WHfC2 (space group P-6m2); WC; D(E) averaged from about 0.2 eV below to about 0.2 eV above E$_F$: 0.310 states/eV per atom; mean Fermi speed: 7.139 10⁵ m/s
trigonal WTiN (space group P3m1, trigonal); LDA; D(E) averaged from about 0.2 eV below to about 0.2 eV above E$_F$: 0.395 states/eV per atom; mean Fermi speed: 5.487 10⁵ m/s
tetragonal In (space group I4/mmm, tetragonal), shear strain of +3% between the [001] and [100] directions; PBEsol; D(E) averaged from about 0.2 eV below to about 0.2 eV above E$_F$: 0.439 states/eV per atom; mean Fermi speed: 15.07 10⁵ m/s; strain energy E$_s$: 0.665 meV atom⁻¹; shear stress: 0.313 GPa
TiRhCoAl (space group P4mm); PBE; D(E) averaged from about 0.2 eV below to about 0.2 eV above E$_F$: 0.658 states/eV per atom; mean Fermi speed: 2.602 10⁵ m/s; Drude plasma energy ħω_p averaged over directions: 3.238 eV; unscreened plasma energy in the basal plane: 3.674 eV; ⟨ρλ⟩ (orientational average): 14.71 10⁻¹⁶ Ω m²; (ρλ)_ab: 11.26 10⁻¹⁶ Ω m²